We ran r2SCAN ΔSCF on r2SCAN+rVV10 geometries on a Ti atom (in HI2OTi; bonded to O and 2 I, and to 2 O of the surface) of the adsorbed product of the step O-TiI3* + H2O → O-TiI2(OH)* + HI (earlier: TiI4 binds at O-H and loses I as HI) on hydroxylated anatase TiO2(001), with 4.7 terminal OH per nm² (coverage 0.78 per nm²) (remark: its lab check passed, but had no case like this; the real surface's full reconstruction is left out; the product may have lower forms; less sure for a transition metal in a compound) and found that its Ti 2p3/2 core-level shift with respect to the substrate line is -0.83 eV, its initial-state contribution to the Ti 2p3/2 core-level shift relative to the substrate peak is -0.68 eV and its relaxation contribution to the Ti 2p3/2 chemical shift with respect to the substrate peak is -0.15 eV.